## amorphous gallium zinc oxide with an atomic Ga:Zn ratio of 1:5, Zn atom (bonded to 4 O; 3.25 Å from the defect) at an O vacancy holding one H (charge -1; as H on metal; the missing O was bonded to 1 Ga and 3 Zn; nearest metals Zn at 1.4 Å, Zn at 1.9 Å, Zn at 2.0 Å, Ga at 2.3 Å and Zn at 3.3 Å)
r2SCAN results
remark: such values missed their lab check; a learned potential made the glass; it may ionize in a larger cell; metals trap two of the electrons, and in HSE06 such forms are almost never as stable as charge +1
quadrupole coupling C_Q of ⁶⁷Zn: 29.5 MHz
field-gradient asymmetry η: 0.56

## argon–antimony neutral-atom pair in isolation, lowest electronic state found, relative to the separate atoms
scalar-relativistic ωB97M-V results
remark: not checked against measurements
interaction energy (2 Å apart): 4.544 eV
interaction energy (2.2 Å apart): 2.660 eV
interaction energy (2.4 Å apart): 1.811 eV
interaction energy (2.6 Å apart): 1.169 eV
interaction energy (2.8 Å apart): 0.641 eV
interaction energy (3 Å apart): 0.340 eV